crystal; symmetry; case; theory; remark; highest optical phonon frequency at Γ [cm^-1]
ordered PbZr0.5Ti0.5O3; P4/mmm, No. 123; -; PBEsol; without LO-TO splitting; 794
ReO3-type WO3; -; -0.8% isotropic strain within the (110) plane; PBE+rVV10L; without LO-TO splitting; 601
ordered Sn0.25Si0.75; P3m1, No. 156; -; PBEsol; without LO-TO splitting; 457
AlIn2Sb3; Imm2, No. 44; -; PBE; without LO-TO splitting; 290
AgAuPt2; P2/m, No. 10; -; EAM (force field); without LO-TO splitting; 193
ordered In0.5Sc0.5N; P-4m2, No. 115; -1% isotropic strain within the (001) plane; PBEsol; without LO-TO splitting; 599
B4 MgSe; -; -; LDA; without LO-TO splitting; 297
SnTi2O6; C222, No. 21; -; SevenNet-l3i5 (machine-learned potential); without LO-TO splitting; 944
AlGaNP; P3m1, No. 156; +2.4% strain along [11-20], no Poisson relaxation; LDA; without LO-TO splitting; 661
Ge3C; R3m; -; LDA; without LO-TO splitting; 635
Al3ScC3; P63/mmc, No. 194; -; PBEsol; without LO-TO splitting; 789
ordered RbSr0.5Ca0.5Br3; P21/c, No. 14; -; SevenNet-0 (machine-learned potential); without LO-TO splitting; 183